At the HSE06 level, Al₂Pt₃Mo in P4/mmm shows an average DOS within approximately ±0.2 eV of the Fermi level of 0.365 states/eV per atom, a Voigt–Reuss–Hill shear modulus of 97.28 GPa, a polycrystalline Young's modulus (Hill) of 256.9 GPa, a c11 of 440.4 GPa, a c12 of 82.31 GPa and a c13 of 193.7 GPa.
According to LDA, Al₃CuNiRu in P4mm has a calculated energy gap of 0.00 eV.
According to HSE06, In2BiSbS6 in Pmn21 has a min. optical phonon freq. at Γ (imag. as negative) of 19.48 cm^-1.
According to GFN1-xTB (tight binding), Mo₂W₂S₇Se in P3m1 (remark: doubtful: it relaxed to a cell whose proportions differ from the given one's by over 8%) has a min. optical phonon freq. at Γ (imag. as negative) of 13.92 cm^-1.
According to r²SCAN, ZnPdLu₂O₆ in R3̄ has a mean atomic volume of 11.7 A^3/atom.
According to LAK, WLuN₃ in Pm has a calculated energy gap of 1.16 eV.
At the PBEsol level, Ni₄CdSc in F4̄3m shows a formation energy of -0.39 eV atom⁻¹.
According to PBEsol, Sr2SbBr in I41/amd has a B_0 of 28 GPa.
At the r2SCAN+D3(BJ) level, ordered TaSe₀.₇₅S₁.₂₅ in Cm shows an average DOS within approximately ±0.4 eV of the Fermi level of 0.451 states/eV per atom, a Voigt–Reuss–Hill shear modulus of 32.16 GPa, a polycrystalline Young's modulus (Hill) of 78.11 GPa and a Poisson's ratio (Voigt–Reuss–Hill average) of 0.214.
According to PBEsol, Ta₂LaGe₂ in I4/mmm has a c33 of 226.9 GPa, a c44 of 98.90 GPa, an intraband plasma frequency ω_p (isotropic average) of 3.846 eV, a basal-plane Drude plasma energy ħω_p of 4.312 eV, a Drude plasma frequency for light polarized along c of 2.681 eV and a directionally averaged resistivity–mean free path product of 19.46 10⁻¹⁶ Ω m².
At the HLE17 level, InAlPAs in R3m (+1% biaxial strain in the (0001) plane) shows a calculated smallest direct gap of 1.489 eV.
According to PBEsol, VNa₂KO₄ in I4̄2m (at 7.5 GPa) (remark: without LO-TO splitting) has a maximum zone-center phonon frequency (no LO-TO splitting) of 842 cm^-1.
At the LDA level, MgCd3B8 in P6/mmm (remark: doubtful: it includes the strain energy of another functional's geometry) shows a formation energy of 0.34 eV atom⁻¹.
At the BEEF-vdW level, Si₂CGe in Pmn2₁ (under uniaxial strain of +2.4% in the [010] direction, other dimensions fixed) shows an average DOS within approximately ±0.2 eV of the Fermi level of 0.183 states/eV per atom.
At the HSE06 level, LaSrAsS in R3m shows a calculated energy gap of 1.28 eV.
At the r²SCAN level, Pb5SnS4Se2 in P-3m1 (remark: without LO-TO splitting) shows a maximum zone-center phonon frequency (no LO-TO splitting) of 228 cm^-1.
At the r²SCAN level, CdSn2As2 in R-3m (+1.5% shear strain between [11-20] and [1-100]) shows a mean nearest-neighbour (NN) spacing of 2.785 Å, a shortest Sn–neighbor distance in the first coordination shell of 2.759 Å and a longest Sn–neighbour distance in the first coordination sphere of 2.762 Å.
According to WC, InAlAsBi in Pmmn has a calculated energy gap of 0.00 eV.
At the rVV10 level, VSnSe₂Te₂ in P3m1 shows a formation energy of -0.19 eV atom⁻¹.
At the r²SCAN level, In2Ga3AsP4 in Imm2 shows a mean atomic volume of 22.8 A^3/atom.
According to PET-OMat-S (machine-learned potential), VCu₂LiSeS₃ in Cm has a Voigt–Reuss–Hill shear modulus of 13.89 GPa, a polycrystalline Young's modulus (Hill) of 35.37 GPa, a highest zone-center phonon frequency of the computed cell of 461.0 cm^-1, an energy of mixing ΔE_mix (reference states: LiCu₂VSe₄ and LiCu₂VS₄, both in space group P4̄2m) of -2.723 meV/atom, a Poisson's ratio (Voigt–Reuss–Hill average) of 0.273 and a longitudinal sound speed in the polycrystalline material of 3.630 km s⁻¹.
At the r2SCAN0+SOC level, CdAu₂SiSeTe₃ in Cm (in the Ag₂CdSiSeTe₃ lattice) shows a calculated smallest direct gap of 0.956 eV.
At the r²SCAN level, ordered In₀.₈Ga₀.₂Sb in I4̄ shows a formation energy of -0.24 eV atom⁻¹.
According to LAK, Al₂RuTi in P6̄m2 has a calculated energy gap of 0.00 eV.
At the PET-OMat-S (machine-learned potential) level, ordered Cd₀.₈Hg₀.₂S in I4̄m2 shows a mean atomic volume of 26.3 A^3/atom.
According to rVV10, InBrI₂ in Cm has a calculated energy gap of 1.40 eV.
At the r²SCAN level, Pb₂Co₂ScCa in P3̄m1 (remark: without LO-TO splitting) shows a maximum zone-center phonon frequency (no LO-TO splitting) of 235 cm^-1.
At the TASK level, ZnLaSi in I4₁md shows an average DOS within approximately ±0.2 eV of the Fermi level of 0.548 states/eV per atom.
At the SevenNet-l3i5 (machine-learned potential) level, Rb5CuO2Te in P4/mmm shows a Voigt–Reuss–Hill shear modulus of 7.77 GPa, a polycrystalline Young's modulus (Hill) of 20.46 GPa, a c11 of 32.31 GPa, a c12 of 8.18 GPa, a c13 of 12.33 GPa and a c33 of 38.24 GPa.
At the r²SCAN level, Ag5Pt in Cmmm (on the lattice of Rh5Pt) shows an average DOS within approximately ±0.2 eV of the Fermi level of 0.221 states/eV per atom.
According to LDA, Au₂PtBa₃As₃ in R32 has an average DOS within approximately ±0.2 eV of the Fermi level of 0.215 states/eV per atom.
According to r²SCAN, Au₂SrP in I4̄m2 has a formation energy of -0.75 eV atom⁻¹.